Relaxed structures from a DFT study of the ligand transfer F* + SiCl2(CH3)2 → Cl* + SiFCl(CH3)2, which hands Cl to a top Ga atom (originally bonded to 3 N and 3 F) on GaN(0001), with three F for every four top Ga atoms

They can include metastable forms and reference structures, such as a clean host or a free molecule. Learned potentials proposed many of the starting structures, and made any amorphous part.

A slab (C2Cl2F12Ga64H18N64Si), relaxed in r2SCAN+rVV10 with the first 76 atoms held:
163
Lattice="12.7081 0 0 -6.3541 11.0056 0 0 0 27.5" pbc="T T F"
H 1.577 0.924 6
H 4.777 0.924 6
H 7.931 0.924 6
H 11.131 0.924 6
H 0 3.655 6
H 6.354 3.655 6
H -1.6 6.427 6
H 1.6 6.427 6
H 4.754 6.427 6
H 7.954 6.427 6
H -3.177 9.158 6
H 3.177 9.158 6
N 1.592 0.915 7.02
N 4.763 0.915 7.02
N 7.946 0.915 7.02
N 11.117 0.915 7.02
N 0 3.672 7.02
N 3.177 3.668 6.953
N 6.354 3.672 7.02
N 9.531 3.668 6.953
N -1.585 6.418 7.02
N 1.586 6.418 7.02
N 4.769 6.418 7.02
N 7.94 6.418 7.02
N -3.177 9.175 7.02
N 0 9.171 6.953
N 3.177 9.175 7.02
N 6.354 9.171 6.953
Ga 0 1.834 7.64
Ga 6.354 1.834 7.64
Ga 3.177 1.913 7.603
Ga 9.531 1.913 7.603
Ga -1.657 4.546 7.603
Ga 1.657 4.546 7.603
Ga 4.697 4.546 7.603
Ga 8.011 4.546 7.603
Ga -3.177 7.337 7.64
Ga 3.177 7.337 7.64
Ga 0 7.416 7.603
Ga 6.354 7.416 7.603
Ga -4.834 10.049 7.603
Ga -1.52 10.049 7.603
Ga 1.52 10.049 7.603
Ga 4.834 10.049 7.603
N 0 1.834 9.559
N 3.177 1.834 9.559
N 6.354 1.834 9.559
N 9.531 1.834 9.559
N -1.589 4.586 9.559
N 1.589 4.586 9.559
N 4.766 4.586 9.559
N 7.943 4.586 9.559
N -3.177 7.337 9.559
N 0 7.337 9.559
N 3.177 7.337 9.559
N 6.354 7.337 9.559
N -4.766 10.088 9.559
N -1.589 10.088 9.559
N 1.589 10.088 9.559
N 4.766 10.088 9.559
Ga 1.589 0.917 10.197
Ga 4.766 0.917 10.197
Ga 7.943 0.917 10.197
Ga 11.12 0.917 10.197
Ga 0 3.668 10.197
Ga 3.177 3.668 10.197
Ga 6.354 3.668 10.197
Ga 9.531 3.668 10.197
Ga -1.589 6.42 10.197
Ga 1.588 6.42 10.197
Ga 4.765 6.42 10.197
Ga 7.943 6.42 10.197
Ga -3.177 9.171 10.197
Ga 0 9.171 10.197
Ga 3.177 9.171 10.197
Ga 6.354 9.171 10.197
N 1.567 0.924 12.15
N 7.919 0.912 12.147
N 11.109 0.93 12.132
N -0.011 3.643 12.106
N 3.19 3.662 12.143
N 9.506 3.671 12.126
N -1.571 6.418 12.14
N 1.595 6.431 12.104
N -3.145 9.144 12.14
N 3.183 9.181 12.126
N 6.369 9.166 12.126
N 4.746 0.921 12.154
N 6.332 3.676 12.163
N 4.778 6.417 12.16
N 7.957 6.429 12.161
N 0.019 9.179 12.154
Ga -1.592 4.564 12.737
Ga 1.577 4.582 12.692
Ga 3.177 7.344 12.747
Ga -4.736 10.076 12.747
Ga 4.785 10.094 12.741
Ga -0.027 1.84 12.819
Ga 3.15 1.836 12.824
Ga 6.332 1.84 12.806
Ga 9.51 1.841 12.767
Ga 7.928 4.59 12.809
Ga -3.149 7.317 12.834
Ga 0.023 7.34 12.778
Ga 6.368 7.349 12.818
Ga -1.575 10.09 12.806
Ga 1.608 10.087 12.807
Ga 4.745 4.591 12.855
N -1.596 4.521 14.644
N 1.536 4.606 14.561
N 9.484 1.845 14.698
N 0.063 7.344 14.73
N 3.148 7.373 14.661
N -4.683 10.055 14.653
N 4.808 10.104 14.657
N 3.102 1.838 14.794
N 6.329 1.833 14.755
N -0.077 1.858 14.793
N 7.914 4.591 14.754
N -3.084 7.274 14.822
N 6.371 7.383 14.784
N -1.544 10.091 14.751
N 1.656 10.086 14.805
N 4.699 4.612 14.875
Ga 7.936 0.929 15.306
Ga 9.521 3.673 15.32
Ga -1.448 6.305 15.296
Ga 1.63 6.352 15.316
Ga 3.286 9.17 15.329
Ga 6.4 9.279 15.349
Ga 1.485 0.866 15.368
Ga 4.724 0.924 15.385
Ga 11.056 0.902 15.375
Ga 0.044 3.732 15.386
Ga 2.993 3.711 15.417
Ga 6.33 3.675 15.426
Ga 7.96 6.419 15.418
Ga 4.712 6.51 15.389
Ga -3.121 9.149 15.38
Ga 0.032 9.166 15.383
F -0.243 5.435 16.624
F 1.522 3.085 16.666
F 2.743 5.604 16.677
F -5.975 10.854 16.668
F 10.279 0.426 16.925
F 9.903 3.609 17.048
F 4.546 1.041 17.133
F 0.149 9.002 17.138
F -3.307 9.231 17.125
F 7.571 0.837 17.234
F 6.378 3.566 17.186
F 7.777 6.438 17.166
Cl 4.541 8.188 17.178
Si 7.702 0.742 18.936
H 9.665 2.197 19.014
H 8.16 3.123 19.091
H -0.868 10.73 19.116
Cl 2.39 10.021 19.253
H 5.423 1.472 19.383
C 8.66 2.214 19.432
C 6.001 0.568 19.575
H 8.73 2.239 20.522
H 6.06 0.401 20.654

A slab (C2Cl2F12Ga64H18N64Si), relaxed in r2SCAN+rVV10 with the first 76 atoms held:
163
Lattice="12.7081 0 0 -6.3541 11.0056 0 0 0 27.5" pbc="T T F"
H 1.577 0.924 6
H 4.777 0.924 6
H 7.931 0.924 6
H 11.131 0.924 6
H 0 3.655 6
H 6.354 3.655 6
H -1.6 6.427 6
H 1.6 6.427 6
H 4.754 6.427 6
H 7.954 6.427 6
H -3.177 9.158 6
H 3.177 9.158 6
N 1.592 0.915 7.02
N 4.763 0.915 7.02
N 7.946 0.915 7.02
N 11.117 0.915 7.02
N 0 3.672 7.02
N 3.177 3.668 6.953
N 6.354 3.672 7.02
N 9.531 3.668 6.953
N -1.585 6.418 7.02
N 1.586 6.418 7.02
N 4.769 6.418 7.02
N 7.94 6.418 7.02
N -3.177 9.175 7.02
N 0 9.171 6.953
N 3.177 9.175 7.02
N 6.354 9.171 6.953
Ga 0 1.834 7.64
Ga 6.354 1.834 7.64
Ga 3.177 1.913 7.603
Ga 9.531 1.913 7.603
Ga -1.657 4.546 7.603
Ga 1.657 4.546 7.603
Ga 4.697 4.546 7.603
Ga 8.011 4.546 7.603
Ga -3.177 7.337 7.64
Ga 3.177 7.337 7.64
Ga 0 7.416 7.603
Ga 6.354 7.416 7.603
Ga -4.834 10.049 7.603
Ga -1.52 10.049 7.603
Ga 1.52 10.049 7.603
Ga 4.834 10.049 7.603
N 0 1.834 9.559
N 3.177 1.834 9.559
N 6.354 1.834 9.559
N 9.531 1.834 9.559
N -1.589 4.586 9.559
N 1.589 4.586 9.559
N 4.766 4.586 9.559
N 7.943 4.586 9.559
N -3.177 7.337 9.559
N 0 7.337 9.559
N 3.177 7.337 9.559
N 6.354 7.337 9.559
N -4.766 10.088 9.559
N -1.589 10.088 9.559
N 1.589 10.088 9.559
N 4.766 10.088 9.559
Ga 1.589 0.917 10.197
Ga 4.766 0.917 10.197
Ga 7.943 0.917 10.197
Ga 11.12 0.917 10.197
Ga 0 3.668 10.197
Ga 3.177 3.668 10.197
Ga 6.354 3.668 10.197
Ga 9.531 3.668 10.197
Ga -1.589 6.42 10.197
Ga 1.588 6.42 10.197
Ga 4.765 6.42 10.197
Ga 7.943 6.42 10.197
Ga -3.177 9.171 10.197
Ga 0 9.171 10.197
Ga 3.177 9.171 10.197
Ga 6.354 9.171 10.197
N 7.938 0.928 12.139
N 4.764 0.951 12.138
N -0.018 3.625 12.127
N 3.179 3.683 12.148
N 6.35 3.687 12.14
N 9.526 3.67 12.145
N -1.576 6.403 12.126
N 1.577 6.403 12.102
N 4.768 6.442 12.135
N 7.949 6.427 12.14
N -3.17 9.155 12.139
N 0.001 9.19 12.113
N 3.155 9.159 12.146
N 1.62 0.906 12.167
N 11.122 0.891 12.162
N 6.359 9.187 12.164
Ga 0.013 7.352 12.738
Ga -1.584 10.111 12.741
Ga 0.025 1.802 12.8
Ga 9.533 1.839 12.762
Ga 3.188 1.867 12.84
Ga 6.352 1.86 12.781
Ga -1.58 4.573 12.792
Ga 1.555 4.575 12.752
Ga 4.766 4.618 12.794
Ga 7.939 4.598 12.796
Ga -3.152 7.314 12.785
Ga 3.145 7.308 12.773
Ga 6.361 7.349 12.807
Ga 4.744 10.046 12.809
Ga -4.741 10.072 12.842
Ga 1.57 10.096 12.779
N 0.044 7.392 14.629
N -1.57 10.158 14.647
N 9.542 1.827 14.732
N 6.376 1.883 14.724
N 1.488 4.548 14.654
N -1.582 4.564 14.736
N 7.943 4.598 14.743
N 4.775 4.654 14.747
N -3.104 7.272 14.731
N 3.084 7.265 14.684
N 6.37 7.343 14.742
N 1.543 10.122 14.741
N 0.023 1.741 14.752
N 3.206 1.929 14.831
N -4.69 10.027 14.813
N 4.681 10.007 14.807
Ga 11.125 0.86 15.209
Ga 7.932 0.941 15.268
Ga 9.531 3.693 15.343
Ga 3.132 3.831 15.33
Ga -1.445 6.417 15.338
Ga -3.031 9.104 15.301
Ga 4.791 0.95 15.378
Ga -0.022 3.62 15.409
Ga 6.347 3.713 15.375
Ga 1.508 6.333 15.441
Ga 7.966 6.433 15.366
Ga 4.717 6.49 15.392
Ga 3.057 9.046 15.352
Ga -0.069 9.151 15.384
Ga 1.64 0.88 15.462
Ga 6.355 9.133 15.472
F -1.643 8.512 16.63
F 2.887 5.177 16.694
F -0.113 5.934 16.682
F 4.656 7.52 16.885
F 5.337 0.489 17.014
F 0.137 3.238 17.123
F 6.184 3.638 17.129
F 9.586 3.605 17.111
F 8.078 6.698 17.107
F 6.328 9.772 17.121
F 2.05 0.828 17.172
F 11.002 1.071 17.205
Cl 1.648 8.489 17.206
Cl 8.11 0.949 17.74
H 4.101 9.461 18.442
Si 10.087 0.901 18.569
H 9.983 3.247 19.229
C 4.062 10.232 19.212
C 10.338 2.321 19.675
H 5.046 10.251 19.691
H -1.295 2.41 19.863
H 3.315 9.953 19.958
H 9.832 2.145 20.627

A slab (ClF11Ga64H12N64), relaxed in r2SCAN+rVV10 with the first 76 atoms held:
152
Lattice="12.7081 0 0 -6.3541 11.0056 0 0 0 27.5" pbc="T T F"
H 1.577 0.924 6
H 4.777 0.924 6
H 7.931 0.924 6
H 11.131 0.924 6
H 0 3.655 6
H 6.354 3.655 6
H -1.6 6.427 6
H 1.6 6.427 6
H 4.754 6.427 6
H 7.954 6.427 6
H -3.177 9.158 6
H 3.177 9.158 6
N 1.592 0.915 7.02
N 4.763 0.915 7.02
N 7.946 0.915 7.02
N 11.117 0.915 7.02
N 0 3.672 7.02
N 3.177 3.668 6.953
N 6.354 3.672 7.02
N 9.531 3.668 6.953
N -1.585 6.418 7.02
N 1.586 6.418 7.02
N 4.769 6.418 7.02
N 7.94 6.418 7.02
N -3.177 9.175 7.02
N 0 9.171 6.953
N 3.177 9.175 7.02
N 6.354 9.171 6.953
Ga 0 1.834 7.64
Ga 6.354 1.834 7.64
Ga 3.177 1.913 7.603
Ga 9.531 1.913 7.603
Ga -1.657 4.546 7.603
Ga 1.657 4.546 7.603
Ga 4.697 4.546 7.603
Ga 8.011 4.546 7.603
Ga -3.177 7.337 7.64
Ga 3.177 7.337 7.64
Ga 0 7.416 7.603
Ga 6.354 7.416 7.603
Ga -4.834 10.049 7.603
Ga -1.52 10.049 7.603
Ga 1.52 10.049 7.603
Ga 4.834 10.049 7.603
N 0 1.834 9.559
N 3.177 1.834 9.559
N 6.354 1.834 9.559
N 9.531 1.834 9.559
N -1.589 4.586 9.559
N 1.589 4.586 9.559
N 4.766 4.586 9.559
N 7.943 4.586 9.559
N -3.177 7.337 9.559
N 0 7.337 9.559
N 3.177 7.337 9.559
N 6.354 7.337 9.559
N -4.766 10.088 9.559
N -1.589 10.088 9.559
N 1.589 10.088 9.559
N 4.766 10.088 9.559
Ga 1.589 0.917 10.197
Ga 4.766 0.917 10.197
Ga 7.943 0.917 10.197
Ga 11.12 0.917 10.197
Ga 0 3.668 10.197
Ga 3.177 3.668 10.197
Ga 6.354 3.668 10.197
Ga 9.531 3.668 10.197
Ga -1.589 6.42 10.197
Ga 1.588 6.42 10.197
Ga 4.765 6.42 10.197
Ga 7.943 6.42 10.197
Ga -3.177 9.171 10.197
Ga 0 9.171 10.197
Ga 3.177 9.171 10.197
Ga 6.354 9.171 10.197
N 4.749 0.943 12.122
N 7.92 0.93 12.145
N -0.008 3.627 12.124
N 3.184 3.699 12.127
N 6.358 3.692 12.148
N -1.558 6.397 12.144
N 1.583 6.429 12.106
N 4.768 6.433 12.116
N 7.988 6.414 12.13
N -0.01 9.18 12.112
N 3.173 9.162 12.129
N 1.6 0.898 12.173
N 11.092 0.899 12.162
N 9.525 3.651 12.17
N -3.191 9.162 12.164
N 6.368 9.195 12.162
Ga 1.565 4.598 12.725
Ga 6.382 7.332 12.707
Ga 1.576 10.082 12.75
Ga -0.009 1.795 12.794
Ga 9.505 1.819 12.837
Ga 3.176 1.88 12.787
Ga 6.324 1.856 12.779
Ga -1.577 4.555 12.798
Ga 4.768 4.615 12.79
Ga 7.951 4.595 12.822
Ga -3.126 7.322 12.805
Ga 3.161 7.323 12.764
Ga 0.023 7.361 12.788
Ga -1.589 10.107 12.75
Ga 4.749 10.063 12.812
Ga -4.756 10.082 12.889
N 1.517 4.613 14.617
N 6.418 7.291 14.598
N -1.587 10.144 14.646
N -0.025 1.739 14.727
N 6.279 1.889 14.72
N 3.197 1.985 14.724
N 3.145 7.291 14.681
N 0.067 7.411 14.708
N 1.578 10.07 14.666
N 9.45 1.782 14.846
N -1.554 4.504 14.759
N 7.953 4.615 14.799
N 4.772 4.67 14.752
N -3.043 7.282 14.757
N 4.722 10.008 14.785
N -4.755 10.058 14.989
Ga 7.777 0.852 15.292
Ga 0.082 3.585 15.315
Ga 3.113 3.849 15.332
Ga -1.398 6.361 15.337
Ga 4.777 6.529 15.287
Ga 8.008 6.479 15.331
Ga 3.091 9.084 15.339
Ga 4.702 0.909 15.37
Ga 11.091 0.852 15.387
Ga 6.331 3.709 15.369
Ga 9.53 3.653 15.415
Ga 6.299 9.031 15.38
Ga -3.029 9.123 15.433
Ga -0.046 9.227 15.441
Ga 1.686 1.024 15.462
Ga 1.569 6.376 15.471
F 6.538 0.085 16.637
F 3.402 0.385 16.722
F 1.363 2.706 16.652
F 2.903 5.288 16.673
F -0.067 5.726 16.671
F 5.079 7.959 16.656
F -1.613 8.61 16.708
F 7.925 7.45 16.871
F 11.273 0.691 17.14
F 6.095 3.573 17.117
F 9.631 3.858 17.162
Cl 1.864 8.433 17.224
